Calculated properties

Within PBEsol, scheelite-type CaMoO$_4$ (space group I4$_1$/a, no. 88) is found to have a formation energy of -2.59 eV atom⁻¹. Experimentally, CaMoO4 (I41/a) has a formation enthalpy of -1546 kJ/mol (powellite, tetragonal, 298 K).
Within WC, Cr$_3$Au (space group Pm-3n, no. 223) (remark: doubtful: it includes the strain energy of another functional's geometry) is found to have a formation energy of 0.32 eV atom⁻¹.